Simulation summary

Crystal & Symmetry & System & Theory & Result \\
\hline
ordered Mg$_{0.5}$Cd$_{0.5}$O & P4/mmm & - & rSCAN & cell volume per atom 11.6 A^3/atom \\
zincblende cuprous chloride & - & -0.75% biaxial strain in the (110) plane & DFT-PBEsol & E(ε) − E(0) 0.295 meV per atom; direction-averaged in-plane stress σ$_{ip}$ (positive for tension) -0.319 GPa \\
MnFe$_3$Ge$_8$ & C222 & - & DFT-PBEsol & DOS within ~0.4 eV of E$_F$ 0.537 states/eV per atom; spin polarization around the Fermi energy -21.95 %; max. atomic spin moment m$_s$ 1.237 Bohr magnetons \\
NaBiO$_2$ & C2/c & - & MACE-MPA-0 (machine-learned potential) & lowest optical-branch frequency at the BZ center (negative for an imaginary mode) 80.71 cm⁻¹ \\
PbCdSeTe & R3m & - & DFT (LDA) & stiffness matrix element C44 30.27 GPa; ν (Hill average) 0.318; longitudinal sound velocity v$_l$ (polycrystalline) 3.364 km s⁻¹; transverse elastic wave velocity in the polycrystal 1.737 km s⁻¹; elastic-constant Debye temperature T$_D$ 193.5 K \\
Cd2PI & R3m & - & DFT (LDA) & calculated band gap E$_g$ 0.00 eV \\
molybdenum diselenide (MoSe$_2$) & - & 2D slab, +1% uniaxial strain along a shortest lattice vector, other dimensions held & Stillinger-Weber (force field) & lowest optical-branch frequency at the BZ center (negative for an imaginary mode) 166.5 cm⁻¹ \\
CuSeS & Pca2$_1$ & +2% biaxial strain in the (001) plane & DFT-PBE & maximum distance from Se to its first-shell neighbors 2.215 Å; strain component in the direction normal to (001) -2.016 % \\